DFT results

[transition-state theory on optB88-vdW//r2SCAN+rVV10] bare W(110) surface, reaction C2H5S* + H2 → EtSH + H* at a full inhibitor layer of ethanethiol (bound by EtSH → C2H5S* + ½ H2; 6.1 per nm²), A = 1.48 nm², P = 10 Pa (remark: r2SCAN+rVV10 missed its lab check on layers' densities and losses; a higher saddle may lie on the way; an unconfirmed saddle; the loss may only thin the layer; the saddle covers only an earlier part of the step): log10 of the site-normalised net rate (s⁻¹) at 150 °C, parallel reactions not considered = -12.0, log10 of the site-normalised net rate (s⁻¹) at 250 °C, parallel reactions not considered = -8.4, log10 of the site-normalised net rate (s⁻¹) at 350 °C, parallel reactions not considered = -6.0, log10 of the site-normalised net rate (s⁻¹) at 450 °C, parallel reactions not considered = -4.2